{"compound": "Tl5Si2", "space_group": "P-3m1", "method": "r²SCAN", "volume [Å^3/atom]": 28.3}
{"compound": "AgGaSnO₂", "space_group": "P2/m, monoclinic", "method": "r²SCAN+rVV10", "net magnetic moment μ [Bohr magnetons per atom]": 0.00}
{"compound": "Ga₂TaSe₅", "space_group": "P1, triclinic", "method": "r²SCAN+rVV10", "volume [Å^3/atom]": 24.0}
{"compound": "CrFeAl", "space_group": "P3m1, trigonal", "method": "r²SCAN", "shear modulus G [GPa]": 74, "elastic modulus [GPa]": 167}
{"compound": "BaSrTiF₆", "space_group": "P4/nmm, tetragonal", "method": "r²SCAN+U", "computed minimum vertical gap between the valence and conduction bands [eV]": 1.09}
{"compound": "Cs₆CdTl₆Sn₆", "space_group": "R3̄, rhombohedral", "method": "r²SCAN", "enthalpy of formation [eV atom⁻¹]": -0.23}
{"compound": "NbMn₆Al₆Si₈", "space_group": "I4mm, tetragonal", "method": "r²SCAN", "shear modulus G [GPa]": 129, "elastic modulus [GPa]": 312}
{"compound": "Ag₃F₈", "space_group": "P2₁/c, monoclinic", "system": "(101̄)-oriented surface", "method": "r²SCAN", "γ_surf [J m-2]": 0.24}
{"compound": "MnFe4In5O15", "space_group": "Cmcm", "method": "r²SCAN+U", "D_calc [g/cm3]": 6.15, "formation energy with respect to competing phases [meV atom⁻¹]": 7}
{"compound": "Mg₃VCoNi", "space_group": "F4̄3m, cubic", "method": "r²SCAN", "maximum on-site magnetic moment [μB]": 1.25, "magnetic polarization J [T]": 0.01, "magnitude of the spin polarization at the Fermi level [%]": 10}
{"compound": "K₈Pb₂O₇(O₂)", "space_group": "P1, triclinic", "method": "HSE", "computed band gap [eV]": 2.68}
{"compound": "BeSn₂N₂", "space_group": "P2₁, monoclinic", "method": "r²SCAN+rVV10", "enthalpy of formation [eV atom⁻¹]": -0.28}
{"compound": "Cu₃ScO₃", "space_group": "P1̄, triclinic", "method": "r²SCAN", "volume [Å^3/atom]": 12.9}
{"compound": "KSbTe₂", "space_group": "C2/c, monoclinic", "system": "(130)-oriented surface", "method": "r²SCAN+rVV10", "γ_surf [J m-2]": 0.26}
{"compound": "Ni₂Pd₃Cu₃", "space_group": "P4mm, tetragonal", "method": "r²SCAN", "D_calc [g/cm3]": 10.33, "formation energy with respect to competing phases [meV atom⁻¹]": 49, "crystal binding energy relative to isolated atoms [eV atom⁻¹]": 4.20, "N(EF) [per eV per atom]": 0.54}
{"compound": "TiNb₂O₄", "space_group": "P1, triclinic", "method": "r²SCAN+U", "D_calc [g/cm3]": 6.00, "formation energy with respect to competing phases [meV atom⁻¹]": 41}
{"compound": "CoPd₅Si₂", "space_group": "Pmn2₁, orthorhombic", "system": "(100)-oriented surface", "method": "r²SCAN", "γ_surf [J m-2]": 1.63}
{"compound": "Cu₂TaO₄", "space_group": "Cc, monoclinic", "method": "r²SCAN+rVV10", "volume [Å^3/atom]": 11.8}
{"compound": "Na2Se2O7", "space_group": "Fdd2", "method": "HSE", "net magnetic moment μ [Bohr magnetons per atom]": 0.00}
{"compound": "Fe₂BP", "space_group": "P2₁, monoclinic", "system": "NSP calculation", "method": "r²SCAN", "volume [Å^3/atom]": 9.2}
{"compound": "AgVNO5", "space_group": "Cmmm", "method": "r²SCAN+U+rVV10", "D_calc [g/cm3]": 3.44, "formation energy with respect to competing phases [meV atom⁻¹]": 134}
{"compound": "ThNI", "space_group": "Pnma, orthorhombic", "method": "G₀W₀@r²SCAN, before the exciton", "computed fundamental gap from G0W0 without electron–hole interaction [eV]": 4.26}
{"compound": "SrMn₂SiAs", "space_group": "I4mm, tetragonal", "method": "r²SCAN", "shear modulus G [GPa]": 43, "elastic modulus [GPa]": 101}
{"compound": "BeCN₂", "space_group": "Pnma, orthorhombic", "method": "r²SCAN", "volume [Å^3/atom]": 7.7}
{"compound": "Cr₃Ni₃Pd", "space_group": "P4/mmm, tetragonal", "method": "r²SCAN", "remark": "the magnetic order is undecided", "net magnetic moment μ [Bohr magnetons per atom]": 0.14}
{"compound": "orthorhombic BeSiN2", "space_group": "Pna21", "method": "HSE", "computed band gap [eV]": 6.50}
{"compound": "NaCu₂O₂", "space_group": "C2/m, monoclinic", "method": "r²SCAN+U", "spin-spiral stabilization energy relative to the most stable collinear configuration [meV per magnetic atom]": 1.4, "spin-spiral period length 2π/q [Å]": 16, "canting angle from collinear alignment of the spin spiral's closest spins that rotate relative to each other [deg]": 64, "spin rotation per unit length along the spiral propagation direction [° per nm]": 219}
{"compound": "LiCaP", "space_group": "P4/nmm, tetragonal", "method": "LAK", "volume [Å^3/atom]": 19.2}
{"compound": "B24C3O2", "space_group": "Cm", "method": "the RPA on formation and cohesion (on r²SCAN's orbitals)", "ACFDT-RPA formation energy [eV atom⁻¹]": -0.43, "atomisation energy per atom within the random phase approximation (RPA) [eV atom⁻¹]": 5.96}
{"compound": "AlB₃C₃", "space_group": "P2₁/c, monoclinic", "method": "r²SCAN", "enthalpy of formation [eV atom⁻¹]": -0.07}
{"compound": "Sr2Y2Se5", "space_group": "P4/mmm", "method": "r²SCAN", "enthalpy of formation [eV atom⁻¹]": -2.00}
{"compound": "ScSnSbS₅", "space_group": "P2₁/m, monoclinic", "method": "r²SCAN+rVV10", "D_calc [g/cm3]": 3.88, "formation energy with respect to competing phases [meV atom⁻¹]": 19, "crystal binding energy relative to isolated atoms [eV atom⁻¹]": 4.20}